First-principles data

When the gas-phase addition MoOCl3 + N2H4 → Mo(NH2NH)(OH)Cl3 is calculated with PBE0-D3(BJ)//ωB97X-D3(BJ) (remark: not checked against measurements), the ΔH‡(298 K) relative to separated reactants on the doublet surface is 27.9 kJ/mol.

When the gas-phase abstraction Al(CH3CH(CH3)O)(CH3)2 + O → Al(CH3CH(CH2)O)(CH3)2 + OH is calculated with PBE0-D3(BJ)//ωB97X-D3(BJ) (remark: the same calculation in ωB97M-V missed its lab check on activation energies; the saddle lies below the separated products), the H(TS) − H(separated reactants) at 298 K on the triplet (S = 1) surface is -149.7 kJ/mol.

We ran CCSD(T)//ωB97X-D3(BJ) on the gas-phase reaction of SiH3N(CH3)2 with CH3SH giving SiH2(N(CH3)2)(SCH3) and H2 (remark: the same calculation in ωB97M-V missed its lab check on activation energies) and found that its 298 K activation enthalpy for the singlet channel measured from the separated-reactant asymptote is 163.1 kJ/mol.

We ran CCSD(T)//ωB97X-D3(BJ) on the bimolecular gas-phase exchange ZrF4 + SiH(CH3)3 → ZrHF3 + SiF(CH3)3 (remark: not checked against measurements; its basis overbinds saddles with such heavy atoms, so the barrier is probably too low) and found that its 298 K activation enthalpy for the singlet channel measured from the separated-reactant asymptote is 78.4 kJ/mol.

We ran CCSD(T)//ωB97X-D3(BJ) on the gas-phase protolysis TiBr2I2 + HI → TiBrI3 + HBr (remark: the same calculation in ωB97M-V missed its lab check on activation energies; its basis overbinds saddles with such heavy atoms, so the barrier is probably too low) and found that its 298 K activation enthalpy for the singlet channel measured from the separated-reactant asymptote is 61.0 kJ/mol.

We ran PBE0-D3(BJ)//ωB97X-D3(BJ) on the isolated-molecule (gas-phase) reaction Al(CH3CH(CH3)O)(CH3)2 + CH3SH → Al(CH3S)(CH3)2 + CH3CH(CH3)OH (remark: the same calculation in ωB97M-V missed its lab check on activation energies; the saddle lies below the separated products) and found that its 298 K activation enthalpy for the singlet channel measured from the separated-reactant asymptote is -37.6 kJ/mol.

When the gas-phase ligand exchange MoOCl3 + Zn(C2H5)2 → MoO(C2H5)Cl2 + Zn(C2H5)Cl is calculated with PW6B95-D3(BJ)//ωB97X-D3(BJ) (remark: not checked against measurements; a lower saddle may exist), the ΔH‡(298 K) relative to separated reactants on the doublet surface is -21.9 kJ/mol.

We ran ωB97M-V//ωB97X-D3(BJ) on the bimolecular gas-phase exchange SiCl2(CH3)2 + Al(CH3)3 → SiCl(CH3)3 + Al(CH3)2Cl (remark: not checked against measurements) and found that its 298 K activation enthalpy for the singlet channel measured from the separated-reactant asymptote is 83.7 kJ/mol.

When the gas-phase reaction of RhCl3 with PH3 giving the oxidative-addition product RhH(PH2)Cl3 is calculated with PBE0-D3(BJ)//ωB97X-D3(BJ) (remark: the same calculation in ωB97M-V missed its lab check on activation energies; the saddle lies below the product; a ground state's spin is unsure; spin-contaminated; a lower saddle may exist), the 298 K activation enthalpy for the singlet channel measured from the separated-reactant asymptote is -43.2 kJ/mol.

When the gas-phase ligand exchange NiH(tmeda)Cl + SiH4 → NiH2(tmeda) + SiH3Cl (tmeda: tetramethylethylenediamine) is calculated with PW6B95-D3(BJ)//ωB97X-D3(BJ) (remark: not checked against measurements; a ground state's spin is unsure), the 298 K activation enthalpy for the singlet channel measured from the separated-reactant asymptote is 70.4 kJ/mol.

We ran PW6B95-D3(BJ)//ωB97X-D3(BJ) on the bimolecular gas-phase exchange Mo(CH2CHCH2)4 + Al(CH3)3 → Mo(CH2CHCH2)3(CH3) + Al(CH2CHCH2)(CH3)2 (remark: not checked against measurements; the saddle lies below the separated products; part of the path wasn't followed, so the barrier may be higher) and found that its 298 K activation enthalpy for the singlet channel measured from the separated-reactant asymptote is 73.1 kJ/mol.

When the gas-phase reaction of RhH(CO)3 with PH3 giving the oxidative-addition product RhH2(PH2)(CO)3 is calculated with ωB97M-V//ωB97X-D3(BJ) (remark: this method missed its lab check on activation energies), the 298 K activation enthalpy for the singlet channel measured from the separated-reactant asymptote is 5.3 kJ/mol.